Calculated properties

| Crystal | System | Theory | Remark | Initial-state In 1s binding-energy shift (relative to its element's mean in the defect-free film) [eV] | Initial-state In 1s binding-energy shift (relative to the same atom without the defect) [eV] |
|---|---|---|---|---|---|
| a-InGaZnO4 (low density, 5.53 g/cc) | In atom (bonded to 5 O; 3.87 Å from the defect) at an O vacancy with one H 2.2 Å away (charge -1; as H on metal; the missing O was bonded to 2 In and 1 Ga; the metals nearest to the vacant site are In at 1.4 Å, In at 1.9 Å, Ga at 2.9 Å, Zn at 3.0 Å and Ga at 3.1 Å) | r²SCAN | not checked against measurements; a learned potential made the glass; it may ionize in a larger cell; metals trap two of the electrons, and in HSE06 such forms are almost never as stable as charge +1; without the cell's charged background, about 0.2 eV higher per unit of positive charge; with the core hole its sign may differ | -0.08 | -0.06 |